* CdHgTe2 (P3m1, no. 156), -0.5% [11-20] uniaxial strain: GGA-PBEsol ΔE vs. the undeformed cell 0.087 meV/atom, uniaxial stress (tension positive) -0.172 GPa
* gamma-silicon nitride, -0.8% isotropic strain within the (001) plane: GFN1-xTB (tight binding) ΔE vs. the undeformed cell 1.895 meV/atom, mean in-plane normal stress in the tension-positive convention -4.269 GPa
* MgO2Zn (R-3m, no. 166), -3% uniaxial deformation along [0001], cell otherwise fixed: rigid-ion Morse (force field) ΔE vs. the undeformed cell 8.893 meV/atom, uniaxial stress (tension positive) -10.38 GPa
* Hf3P2S3 (P-62m), -4.5% biaxial strain in the (0001) plane: PET-MAD-S 1.6 (machine-learned potential) ΔE vs. the undeformed cell 100.9 meV/atom, mean in-plane normal stress in the tension-positive convention -20.46 GPa
* Ba3HfO9Sn2 (P4/mmm, no. 123), (001) biaxial strain, ε_∥ = -3%, ε_⊥ = 0: PET-OMat-S (machine-learned potential) ΔE vs. the undeformed cell 31.80 meV/atom, mean in-plane normal stress in the tension-positive convention -12.51 GPa
* Ge3Ni2Pt4 (Amm2, no. 38), -0.5% [001] uniaxial strain: PET-OMat-S (machine-learned potential) ΔE vs. the undeformed cell 0.111 meV/atom, uniaxial stress (tension positive) -0.412 GPa
* AlGaIn4N6 (P3m1, no. 156), +2% [11-20] uniaxial strain: PET-OMat-S (machine-learned potential) ΔE vs. the undeformed cell 3.104 meV/atom, uniaxial stress (tension positive) 3.376 GPa
* SiGe (R-3m), +0.75% biaxial strain in the (0001) plane: optB88-vdW ΔE vs. the undeformed cell 1.356 meV/atom, mean in-plane normal stress in the tension-positive convention 1.292 GPa